Computed values

Compound & Symmetry & Case & Theory & Remark & Result & observed \\
\hline
orthorhombic Cu2GeSe3 & Imm2 & +1% biaxial strain in the (001) plane & r2SCAN & - & density of states within about 0.2 eV of the Fermi level 0.137 states/eV per atom; energy relative to the unstrained cell 1.039 meV/atom; mean in-plane stress, positive in tension 0.760 GPa & - \\
α-HgS & - & - & PET-OMAD-S+D3(BJ) (machine-learned potential) & - & lowest optical phonon at the zone centre (negative if imaginary) 36.19 cm⁻¹ & - \\
Hg4SnSe4Te & R3m & - & HSE06 & - & calculated band gap 0.00 eV & - \\
V2CN & P3m1 & - & r²SCAN+SOC & - & formation energy -0.88 eV/atom & - \\
CuPtLaCa & P3m1 & - & r2SCAN & - & phonon-limited resistivity at 300 K 40.5 μΩ cm & - \\
L12 PtFe3 & Pm-3m & biaxially strained by +1.5% in the (111) plane & r2SCAN & - & density of states within about 0.2 eV of the Fermi level 0.665 states/eV per atom; mean Fermi velocity 3.680 10⁵ m/s; spin polarisation near the Fermi level -67.44 %; largest spin moment on one atom 3.092 μB; energy relative to the unstrained cell -7.524 meV/atom; mean in-plane stress, positive in tension -1.704 GPa & unstrained PtFe3 (ordered fcc, Pm-3m): ordered moment 2.7 μB (for Fe) \\
Hf3ZrB4 & Cm & - & r²SCAN+SOC & doubtful: it includes the strain energy of another functional's geometry & formation energy -0.77 eV/atom & - \\
RbCs2TeH & P4/mmm & - & DD-r²SCANH & - & calculated band gap 3.54 eV & - \\
Be2Zn2Te3Se & C2 & - & HSE06 & - & density 5.290 g/cm³; mean distance to the nearest neighbour 2.391 Å; lattice constant a 12.75 Å; lattice constant b 5.798 Å; lattice constant c 5.790 Å; β of the conventional cell 116.5 ° & - \\
IrRuMoSi3 & Pmm2 & - & r2SCAN & - & density of states within about 0.4 eV of the Fermi level 0.442 states/eV per atom; highest zone-centre vibration of the computed cell 370.9 cm⁻¹ & - \\
Cs2TeO4 & I4/mmm & - & r2SCAN & without LO-TO splitting & highest zone-center phonon frequency 743 cm-1 & - \\
CuMoTi & P4/nmm & - & HSE06 & - & density of states within about 0.2 eV of the Fermi level 0.372 states/eV per atom; shear modulus (Hill average) 90.39 GPa; Young's modulus (Hill average) 232.4 GPa; elastic constant C11 319.2 GPa; elastic constant C12 130.2 GPa; elastic constant C13 107.6 GPa & - \\
La3SeS2 & P-3m1 & - & GAM & - & density of states within about 0.2 eV of the Fermi level 1.109 states/eV per atom & - \\
Sc5Ga3N8 & R-3m & - & r2SCAN & - & volume 10.6 Å³/atom & - \\
Hg3MgSeTe3 & R3m & - & r2SCAN & - & lattice constant a 4.572 Å; lattice constant c 44.49 Å; density 6.729 g/cm³; mean distance to the nearest neighbour 2.765 Å; shortest distance from Hg to its first shell of neighbours 2.675 Å; longest distance from Hg to its first shell of neighbours 2.853 Å & - \\
AgYCa2Se4 & P2/m & - & HSE06 & - & formation energy -1.78 eV/atom & - \\
InAuHf & F-43m & - & evGW@r²SCAN & - & calculated band gap 0.59 eV & - \\
FeCaSrBaO5 & Imm2 & under an applied pressure of 8 GPa & HSE06 & doubtful: the cell isn't fully relaxed & net magnetic moment 0.31 μB/atom & - \\
ordered MgAs0.5P3.5 & P1 & biaxially strained by +2% in the (001) plane & PBEsol & - & lowest optical phonon at the zone centre (negative if imaginary) 103.3 cm⁻¹ & - \\
SnTa3 & P4/mmm & - & AM05 & - & density of states within about 0.2 eV of the Fermi level 0.805 states/eV per atom; mean Fermi velocity 3.176 10⁵ m/s & - \\
Ti4C2AsSe & P-6m2 & - & PBEsol+SOC & - & density of states within about 0.2 eV of the Fermi level 0.469 states/eV per atom & - \\
Co7Al & Fm-3m & +1.5% uniaxial strain along [001], other dimensions held & PBEsol & - & net magnetic moment 1.22 μB/atom & - \\
ZnIn2 & Cmmm & - & vdW-DF3-opt1 & - & formation energy 0.11 eV/atom & - \\
CuKCl2 & I-42d & biaxially strained by -1.5% in the (001) plane & HSE06 & - & calculated band gap 3.11 eV & - \\